Calculated properties

Crystal; System; Functional; Remark; a-axis soft-mode frequency [cm⁻¹]; Soft-mode frequency along the b axis [cm⁻¹]; Frequency of the soft mode polarized along c [cm⁻¹]; Fractional soft-mode contribution to ε_ion along a; Proportion of the ionic dielectric response along b arising from the soft phonon; Soft-mode fraction of the ionic dielectric tensor component ε_ion,cc
Ca2TiO4 in the Ruddlesden-Popper structure; pseudomorphic (001) layer, in-plane strain ε_xx = ε_yy = +2%, P42/ncm, indexed on the ideal RP cell with b ≥ a; r²SCAN+rVV10; "this method missed its lab check; r2SCAN+rVV10 missed a lab check of how strain shifts anatase's soft mode"; 89; 89; 187; 0.18; 0.18; 0.15
rutile TiO2 with 2 Ti replaced by Al and 1 oxygen vacancy in a supercell of 8 formula units; most energetically favorable configuration examined, (001) film with 0% biaxial misfit strain, symmetry Cm, ideal rutile parent-cell axes a ≤ b; r²SCAN+rVV10; "this method missed its lab check; r2SCAN+rVV10 missed a lab check of how strain shifts anatase's soft mode; undoped rutile TiO2 comes out much too soft"; 275; 275; 131; 0.15; 0.15; 0.22